Calculated properties

ordered Co3Ge0.5Si0.5 (P4/mmm, no. 123), (112) face, slab: large
functional: DFT (r2SCAN)
adsorption energy of O by r2SCAN: -0.26 eV

Sb4SiTe7 (P-3m1, no. 164)
functional: r2SCAN+D4
bulk modulus: 30 GPa

Nb24O25 (P4/mmm, no. 123), (100) face
functional: DFT (r2SCAN)
surface energy: 2.01 J/m2

Tl3HgRu4O14 (R-3m)
functional: DFT (r2SCAN)
bulk modulus: 173 GPa

Y3PtC (Cmcm, no. 63)
functional: DFT-PBEsol
density: 7.53 g/cm³
energy above competing phases: 51 meV/atom
states at Fermi level: 1.09 per eV per atom

magnesium gallium oxide (P4122, no. 91), (001) face
functional: DFT (r2SCAN)
remark: may be polar
surface energy: 2.24 J/m2

La6SnTe7 (R3)
functional: r2SCAN+rVV10
shear modulus: 31 GPa
Young's modulus: 79 GPa

Al3CrO6 (R3, no. 146)
functional: r2SCAN+U
largest atomic moment: 2.42 μB
magnetisation: 0.00 T
lead of parallel spins over the best other order: -2 meV per magnetic atom

ZrSi3S8 (P21/c, no. 14)
functional: r2SCAN+rVV10
bulk modulus: 23 GPa

YCu4O8 (P-1, no. 2)
functional: DFT (r2SCAN)
formation energy: -1.08 eV/atom

RhPt5Ge2 (Cm, no. 8)
functional: DFT (LDA)
formation energy: -0.35 eV/atom

Ag2HgSnTe4 (P-42m, no. 111)
functional: r2SCAN+rVV10
net magnetic moment: 0.00 μB/atom